* RhSr2 (space group Fm-3m, #225): rev-vdW-DF2 E_f -0.14 eV atom⁻¹
* GaSiCN (space group P3m1): SCAN computed lowest direct bandgap 3.354 eV
* LiH (space group R3m, #160), -4.5% (0001) biaxial strain, out-of-plane dimension fixed: PBEsol computed lowest direct bandgap 3.055 eV
* Ba2SrS3 (space group P-3m1): MS2 computed lowest direct bandgap 2.781 eV
* PdIrYLa (space group F-43m, #216): PBEsol+DMFT highest long-lived on-site d-electron moment in the paramagnetic (PM) phase 0.000 μB, maximum short-time (τ = 0) d-shell moment 0.723 μB, QP mass enhancement 1.004
* Cu2ScCaGe2 (space group P-3m1, #164): PBEsol (ρλ)_ab 17.46 10⁻¹⁶ Ω m², ρλ product along [001] 24.09 10⁻¹⁶ Ω m², Poisson's ratio (Hill) 0.231, longitudinal wave velocity of the polycrystalline aggregate 5.148 km s⁻¹, polycrystalline shear wave velocity 3.044 km s⁻¹, Debye characteristic temperature from elastic data 385.0 K
* Ca2GeAl (space group Cmcm, #63): PBEsol Debye characteristic temperature from elastic data 361.9 K
* SrMg2SbBi (space group P3m1, #156): PBEsol lowest optical phonon frequency at Γ (imaginary shown as negative) 63.88 cm^-1
* SnLa2N (space group R-3m, #166): PBEsol single-crystal elastic constant C13 60.88 GPa, single-crystal elastic constant C33 139.0 GPa, single-crystal elastic constant C44 41.58 GPa, ħω_p (directional average) 3.291 eV, Drude plasma frequency for light polarized in the basal plane 3.837 eV, ρ0λ averaged over transport directions 23.52 10⁻¹⁶ Ω m²
* ordered BaMnSn0.75Ge0.25 (space group I4mm, #107): r²SCAN (remark: not the ground state) magnetic moment per atom 1.61 μB/atom
* NbCu3Se3Te (space group R3m, #160): HSE06 computed lowest direct bandgap 2.519 eV
* ordered La3NSe1.5S0.5 (space group C2, #5): r²SCAN (remark: without LO-TO splitting) highest optical phonon frequency at Γ 280 cm^-1
* In2CdSrGe (space group I4mm, #107): SevenNet-l3i5 (machine-learned potential) (remark: doubtful: it relaxed to a cell whose proportions differ from the given one's by over 8%) E_f -0.29 eV atom⁻¹
* TiHf2Pb3O9 (space group P3m1, #156): HSE06 unit cell dimension a 5.755 angstrom, cell length c 7.159 angstrom, density ρ 9.466 g cm⁻³, average nearest-neighbour interatomic distance 2.068 angstrom
* TiSiO4 (space group P63mc): optPBE-vdW computed lowest direct bandgap 3.965 eV
* PdCaF6 (space group Fm-3m, #225), +3% biaxial strain parallel to (111): WC computed lowest direct bandgap 1.992 eV
* NiPt4Co (space group P4/mmm, #123): MACE-MPA-0 (machine-learned potential) lowest optical phonon frequency at Γ (imaginary shown as negative) 63.86 cm^-1
* CuAsTe (space group Pnma, #62): AM05 density of states within about 0.4 eV of the Fermi energy 0.210 states/eV per atom
* AlZn2CuTe4 (space group I-42m, #121): mTASK computed band gap 2.34 eV
* Cd2BaO3 (space group Immm, #71): MACE-MPA-0 (machine-learned potential) (remark: without LO-TO splitting) highest optical phonon frequency at Γ 386 cm^-1
* Zn3InAlSe6 (space group R3): r2SCAN+D4 directional harmonic mean hole mass ⟨1/mh*⟩⁻¹ 0.518 m_0
* Cs2KInBr2Cl2 (space group P2/m): PBEsol E_f -1.62 eV atom⁻¹
* Pt3Al (space group Pm-3m, #221): LDA+SOC computed band gap 0.00 eV
* SbRhF6 (space group R-3, #148): PBEsol directional harmonic mean hole mass ⟨1/mh*⟩⁻¹ 3.717 m_0, polycrystalline shear modulus in the Voigt-Reuss-Hill approximation 17.80 GPa, VRH Young's modulus 38.80 GPa, single-crystal elastic constant C11 33.17 GPa, single-crystal elastic constant C12 -7.74 GPa
* BiBaSbO6 (space group P312, #149), constrained to the BaBiAsO6 lattice: PBEsol εs 10.4
* ordered Cd0.2Mg0.8S0.8Se0.2 (space group I-4m2, #119), -3% biaxial strain parallel to (110): PBEsol εs 7.2
* GaAl2Ag3Au3Y3 (space group Imm2, #44): vdW-DF-cx V/N 19.2 Å^3/atom
* Sc2AlO (space group P63/mmc): PBEsol resistivity ρ at 300 K 17.9 uOhm cm
* AlPt5 (space group P-62m, #189), constrained to the Pt5In lattice: HSE06 lowest optical phonon frequency at Γ (imaginary shown as negative) 38.60 cm^-1
* Zn2AuMgSe4 (space group I-42m, #121), -1.2% biaxial strain parallel to (001): r²SCAN unit cell dimension a 5.563 angstrom, cell length c 12.41 angstrom, density ρ 5.774 g cm⁻³, average nearest-neighbour interatomic distance 2.473 angstrom, smallest first-neighbour distance of zinc 2.440 angstrom, first-shell Zn bond distance (max.) 2.440 angstrom
* Zn3Cu2Sc3 (space group P-62m, #189), constrained to the Sc3Pd2Zn3 lattice: r²SCAN average nearest-neighbour interatomic distance 2.724 angstrom, average Cu-site bond length (9 nearest neighbors) 2.724 angstrom
* CaNi2Si2N (space group I4/mmm): r²SCAN density ρ 4.626 g cm⁻³, average nearest-neighbour interatomic distance 2.045 angstrom, unit cell dimension a 3.681 angstrom, cell length c 12.06 angstrom, average Ni-site bond length (4 nearest neighbors) 2.250 angstrom